r2SCAN+rVV10 gives a neutral Mo vacancy defect (VMo) (next to 3 Se and 3 Te) in ordered MoS0.5SeTe0.5 [P-6m2, hexagonal] (pure-element reservoirs, 36-atom supercell) a formation energy of 4.1 eV.

BLYP gives a neutral Co antisite on the Ir site (CoIr) in Ir2CoAl3 [P4/mmm, tetragonal] (pure-element reservoirs, 24-atom supercell) (remark: doubtful: it includes the strain energy of another functional's geometry) a formation energy of 0.6 eV.

BEEF-vdW predicts that a neutral vanadium vacancy defect (Va_V) (12-fold site) in V5Cr [P63/mmc, hexagonal] (36-atom simulation cell, V-rich chemical potentials) (remark: doubtful: it includes the strain energy of another functional's geometry) has a formation energy of 2.0 eV.

DFT-PBEsol predicts that a neutral Ir vacancy defect (VIr) (site 2 of 3) in W4Ir5Zn [P4/mmm, tetragonal] (pure-element reservoirs, 40-atom supercell) has a formation energy of 4.0 eV.

DFT (r2SCAN) gives a neutral S vacancy defect (Va_S) (next to 1 S and 1 V) in VSnS4 [P21/c, monoclinic] (pure-element reservoirs, 24-atom supercell) (remark: doubtful) a formation energy of 0.1 eV.

DFT (r2SCAN) predicts that a neutral Ti vacancy (7-fold site) in Zr3Ti4NiSi8 [Pm] (32-atom cell, from the pure elements) has a formation energy of 3.4 eV.

TM predicts that a neutral P interstitial in In5Ga2P6As [R3m] (42-atom cell, from the pure elements) (remark: doubtful: it includes the strain energy of another functional's geometry) has a formation energy of 2.2 eV.

optB88-vdW gives a neutral Rh antisite on the Zr site (RhZr) in MgZrRhNi [F-43m, cubic] (pure-element reservoirs, 32-atom supercell) (remark: doubtful: it includes the strain energy of another functional's geometry) a formation energy of 1.4 eV.

MACE-MPA-0 (machine-learned potential) predicts that a neutral Cu vacancy defect (VCu) in Li3CuCl4 [R3m, rhombohedral] (pure-element reservoirs, 32-atom supercell) has a formation energy of -0.1 eV.

PET-OMat-S (machine-learned potential) predicts that a neutral Bi-on-Ag antisite (site 2 of 2) in MgAg6Bi [P-6m2] (24-atom cell, from the pure elements) has a formation energy of 0.3 eV.

MACE-MPA-0 (machine-learned potential) gives a neutral Rh vacancy defect (VRh) in RhPd7 [Fm-3m, cubic] (32-atom simulation cell, Rh-rich chemical potentials) a formation energy of 1.0 eV.

LAK gives a neutral As vacancy defect (VAs) in Ba2GeNAs [P21/m, monoclinic] (pure-element reservoirs, 40-atom supercell) (remark: doubtful: it includes the strain energy of another functional's geometry) a formation energy of 2.2 eV.